GGA-PBEsol run on CsCdGaCl6 [P312] (remark: without LO-TO splitting) finished: highest zone-center phonon = 272 cm⁻¹
r²SCAN run on Pb3MgGeTe5 [R3m] (remark: without LO-TO splitting) finished: highest zone-center phonon = 205 cm⁻¹
GGA-PBEsol run on W2MnCr3 [Amm2] (remark: without LO-TO splitting) finished: highest zone-center phonon = 308 cm⁻¹
LDA run on PbCdBr2I2 [C2/m], +3.38% [010]/[001] shear strain (remark: without LO-TO splitting) finished: highest zone-center phonon = 142 cm⁻¹
GGA-PBEsol run on Ga2AlP2As [Imm2] (remark: without LO-TO splitting) finished: highest zone-center phonon = 426 cm⁻¹
r²SCAN run on Na2Ga2S3Se [C2] (remark: without LO-TO splitting) finished: highest zone-center phonon = 371 cm⁻¹
HISS run on KLiCu2Br4 [I222] (remark: without LO-TO splitting) finished: highest zone-center phonon = 309 cm⁻¹
r²SCAN run on Ti2VSi2 [P4/mbm], uniaxial [110] strain of -1% (remark: without LO-TO splitting) finished: highest zone-center phonon = 502 cm⁻¹
HSE run on In2AlGaSe4 [I-42m] (remark: without LO-TO splitting) finished: highest zone-center phonon = 398 cm⁻¹
SevenNet-0 (machine-learned potential) run on Zn3Al [C2/m], under biaxial strain of -1% in the (010) plane (remark: without LO-TO splitting) finished: highest zone-center phonon = 207 cm⁻¹
GGA-PBEsol run on LiYTe2 [P-3m1] (remark: without LO-TO splitting) finished: highest zone-center phonon = 297 cm⁻¹
PET-MAD-S 1.6 (machine-learned potential) run on ordered In0.5Al0.5Pb [P4/mmm] (remark: without LO-TO splitting) finished: highest zone-center phonon = 172 cm⁻¹
GGA-PBEsol run on Cs2Cd2SPo2 [C2/m], uniaxial [001] strain of +1% (remark: without LO-TO splitting) finished: highest zone-center phonon = 314 cm⁻¹
rVV10 run on 1T-CrSe2 (remark: without LO-TO splitting) finished: highest zone-center phonon = 245 cm⁻¹
GGA-PBEsol run on MgHfIrAl [F-43m] (remark: without LO-TO splitting) finished: highest zone-center phonon = 340 cm⁻¹
EAM (force field) run on L12 PtPd3 [Pm-3m], -3% biaxial strain in the (001) plane (remark: without LO-TO splitting) finished: highest zone-center phonon = 222 cm⁻¹
GGA-PBEsol run on InGa2AlSb4 [R3m] (remark: without LO-TO splitting) finished: highest zone-center phonon = 314 cm⁻¹
r²SCAN run on SnGeSi2O8 [P2/m] (remark: without LO-TO splitting) finished: highest zone-center phonon = 923 cm⁻¹
rVV10 run on ordered GaTe0.5S0.5 [P63mc] (remark: without LO-TO splitting) finished: highest zone-center phonon = 286 cm⁻¹
r²SCAN run on MnFe2Co [R-3m] (remark: without LO-TO splitting) finished: highest zone-center phonon = 290 cm⁻¹
PET-OMat-S (machine-learned potential) run on Mg7S3SeTe3 [R3m] (remark: without LO-TO splitting) finished: highest zone-center phonon = 372 cm⁻¹
HSE run on BeZnGe2As4 [I-4], uniaxial [110] strain of +0.5% (remark: without LO-TO splitting) finished: highest zone-center phonon = 513 cm⁻¹
GGA-PBEsol run on Y2ZnSb [Amm2] (remark: without LO-TO splitting) finished: highest zone-center phonon = 185 cm⁻¹
PET-OMat-S (machine-learned potential) run on Pd3Cd2 [I4/mmm] (remark: without LO-TO splitting) finished: highest zone-center phonon = 179 cm⁻¹